Calculated properties

formula	symmetry	system	method	remark	result
LaZrTaO6	P42nm	-	SevenNet-l3i5 (machine-learned potential)	without LO-TO splitting	top optical phonon 767 cm⁻¹
In5AlAs3Bi3	P3m1	-	PET-OMat-S+D3(BJ) (machine-learned potential)	without LO-TO splitting	top optical phonon 340 cm⁻¹
HfV3Ga2C2	P3m1, No. 156	-	PBEsol	-	bulk modulus 176 GPa
Nb2VCN2	Cm	-	PET-OMat-S (machine-learned potential)	-	lowest optical phonon at the zone centre (negative if imaginary) 215.2 cm⁻¹
Ag2ZnPbTe4	I-42m	at 3 GPa	r2SCAN	-	change in volume -6.003 %
Li2ZnCdIn2Se6	P1	-	PBEsol+D3(BJ)	-	volume 24.6 Å³ per atom
TaPt2SSe5	P3m1, No. 156	pressurized to 2 GPa	rVV10	-	lowest optical phonon at the zone centre (negative if imaginary) 27.44 cm⁻¹
Y3ZrO	Pm-3m, No. 221	-	HSE12	-	density of states within about 0.2 eV of the Fermi level 0.822 states/eV per atom
Ta4Nb3	I4/mmm, No. 139	-	HSE06	-	calculated band gap 0.00 eV
SrNiRuGe2	I-4m2, No. 119	(001) in-plane biaxial strain of -1.5%	MACE-MPA-0 (machine-learned potential)	-	energy relative to the unstrained cell 2.650 meV/atom; mean in-plane stress, positive in tension -1.491 GPa
Ag2SnS2Te	Imm2, No. 44	-	HSE06	-	calculated smallest direct gap 0.933 eV; hole mass (harmonic mean over directions) 0.271 m_e
CsRb2MgBr5	Immm, No. 71	-	PBEsol	-	volume 36.1 Å³ per atom